| crystal | space group | system | method | result |
|---|---|---|---|---|
| HgTiO3 (mercury titanate) | C2/m, monoclinic | - | r2SCAN+D4, harmonic | frequency of the lowest-lying optic mode at the Brillouin-zone centre (r²SCAN, imaginary taken as negative) 61 cm^-1; highest optical phonon frequency at the Gamma point calculated with r2SCAN without LO/TO splitting 757 cm^-1; minimum r2SCAN phonon frequency at cell-doubling zone-boundary points (negative if imaginary) 30 cm^-1; phonon ω_min (r2SCAN, negative if imaginary, else 0) 0 cm^-1; highest phonon frequency calculated with r2SCAN 812 cm^-1; avg. phonon freq. (DFT, r2SCAN) 336 cm^-1 |
| Zr3Sn | Pm-3m | - | r2SCAN, harmonic | frequency of the lowest-lying optic mode at the Brillouin-zone centre (r²SCAN, imaginary taken as negative) 147 cm^-1; highest optical phonon frequency at the Gamma point calculated with r2SCAN without LO/TO splitting 181 cm^-1; minimum r2SCAN phonon frequency at cell-doubling zone-boundary points (negative if imaginary) 54 cm^-1; phonon ω_min (r2SCAN, negative if imaginary, else 0) 0 cm^-1; highest phonon frequency calculated with r2SCAN 199 cm^-1; avg. phonon freq. (DFT, r2SCAN) 129 cm^-1 |
| Zr3TcOs2 | P-3m1, trigonal | - | r2SCAN, harmonic | frequency of the lowest-lying optic mode at the Brillouin-zone centre (r²SCAN, imaginary taken as negative) 137 cm^-1; highest optical phonon frequency at the Gamma point calculated with r2SCAN without LO/TO splitting 224 cm^-1; minimum r2SCAN phonon frequency at cell-doubling zone-boundary points (negative if imaginary) 83 cm^-1; phonon ω_min (r2SCAN, negative if imaginary, else 0) 0 cm^-1; highest phonon frequency calculated with r2SCAN 289 cm^-1; avg. phonon freq. (DFT, r2SCAN) 170 cm^-1 |
| Li4Ti11B6O12 | P-62m, hexagonal | - | r2SCAN, harmonic | frequency of the lowest-lying optic mode at the Brillouin-zone centre (r²SCAN, imaginary taken as negative) -57 cm^-1; highest optical phonon frequency at the Gamma point calculated with r2SCAN without LO/TO splitting 1052 cm^-1; minimum r2SCAN phonon frequency at cell-doubling zone-boundary points (negative if imaginary) -95 cm^-1; phonon ω_min (r2SCAN, negative if imaginary, else 0) -95 cm^-1; highest phonon frequency calculated with r2SCAN 1052 cm^-1 |
| BaPtHI | R3m, rhombohedral | element: Ba | r2SCAN, harmonic | frequency of the lowest-lying optic mode at the Brillouin-zone centre (r²SCAN, imaginary taken as negative) 52 cm^-1; highest optical phonon frequency at the Gamma point calculated with r2SCAN without LO/TO splitting 2146 cm^-1; minimum r2SCAN phonon frequency at cell-doubling zone-boundary points (negative if imaginary) 12 cm^-1; phonon ω_min (r2SCAN, negative if imaginary, else 0) 0 cm^-1; highest phonon frequency calculated with r2SCAN 2155 cm^-1; avg. phonon freq. (DFT, r2SCAN) 343 cm^-1 |
| ScCuSn | P63mc | element: Sn | r2SCAN, harmonic | frequency of the lowest-lying optic mode at the Brillouin-zone centre (r²SCAN, imaginary taken as negative) 100 cm^-1; highest optical phonon frequency at the Gamma point calculated with r2SCAN without LO/TO splitting 252 cm^-1; minimum r2SCAN phonon frequency at cell-doubling zone-boundary points (negative if imaginary) 70 cm^-1; phonon ω_min (r2SCAN, negative if imaginary, else 0) 0 cm^-1; highest phonon frequency calculated with r2SCAN 252 cm^-1; avg. phonon freq. (DFT, r2SCAN) 160 cm^-1 |
| B2 thorium monotelluride | - | at: M | r2SCAN, harmonic | frequency of the lowest-lying optic mode at the Brillouin-zone centre (r²SCAN, imaginary taken as negative) 113 cm^-1; highest optical phonon frequency at the Gamma point calculated with r2SCAN without LO/TO splitting 113 cm^-1; minimum r2SCAN phonon frequency at cell-doubling zone-boundary points (negative if imaginary) 74 cm^-1; phonon ω_min (r2SCAN, negative if imaginary, else 0) 0 cm^-1; highest phonon frequency calculated with r2SCAN 128 cm^-1; avg. phonon freq. (DFT, r2SCAN) 99 cm^-1 |
| Li2TiN2 | P-3m1, trigonal | - | r2SCAN, harmonic | frequency of the lowest-lying optic mode at the Brillouin-zone centre (r²SCAN, imaginary taken as negative) 112 cm^-1; highest optical phonon frequency at the Gamma point calculated with r2SCAN without LO/TO splitting 699 cm^-1; minimum r2SCAN phonon frequency at cell-doubling zone-boundary points (negative if imaginary) -142 cm^-1; phonon ω_min (r2SCAN, negative if imaginary, else 0) -142 cm^-1; highest phonon frequency calculated with r2SCAN 748 cm^-1 |
| LiSrH2F | P4/mmm, tetragonal | - | r2SCAN, harmonic | frequency of the lowest-lying optic mode at the Brillouin-zone centre (r²SCAN, imaginary taken as negative) 160 cm^-1; highest optical phonon frequency at the Gamma point calculated with r2SCAN without LO/TO splitting 1161 cm^-1; minimum r2SCAN phonon frequency at cell-doubling zone-boundary points (negative if imaginary) -53 cm^-1; highest phonon frequency calculated with r2SCAN 1273 cm^-1 |
| ordered Ba0.5Sr0.5Br2 | Pmc2_1, orthorhombic | element: Sr | r2SCAN+rVV10, harmonic | frequency of the lowest-lying optic mode at the Brillouin-zone centre (r²SCAN, imaginary taken as negative) 37 cm^-1; highest optical phonon frequency at the Gamma point calculated with r2SCAN without LO/TO splitting 149 cm^-1; minimum r2SCAN phonon frequency at cell-doubling zone-boundary points (negative if imaginary) 20 cm^-1; phonon ω_min (r2SCAN, negative if imaginary, else 0) 0 cm^-1; highest phonon frequency calculated with r2SCAN 182 cm^-1; avg. phonon freq. (DFT, r2SCAN) 93 cm^-1 |
| anti-K2NiF4-type K4OBr2 | - | element: K | r2SCAN+rVV10, harmonic | frequency of the lowest-lying optic mode at the Brillouin-zone centre (r²SCAN, imaginary taken as negative) 53 cm^-1; highest optical phonon frequency at the Gamma point calculated with r2SCAN without LO/TO splitting 301 cm^-1; minimum r2SCAN phonon frequency at cell-doubling zone-boundary points (negative if imaginary) 20 cm^-1; phonon ω_min (r2SCAN, negative if imaginary, else 0) 0 cm^-1; highest phonon frequency calculated with r2SCAN 354 cm^-1; avg. phonon freq. (DFT, r2SCAN) 123 cm^-1 |
| LiPdH | P4/mmm, tetragonal | element: H | r2SCAN, harmonic | frequency of the lowest-lying optic mode at the Brillouin-zone centre (r²SCAN, imaginary taken as negative) 304 cm^-1; highest optical phonon frequency at the Gamma point calculated with r2SCAN without LO/TO splitting 1503 cm^-1; minimum r2SCAN phonon frequency at cell-doubling zone-boundary points (negative if imaginary) 79 cm^-1; phonon ω_min (r2SCAN, negative if imaginary, else 0) 0 cm^-1; highest phonon frequency calculated with r2SCAN 1653 cm^-1; avg. phonon freq. (DFT, r2SCAN) 478 cm^-1 |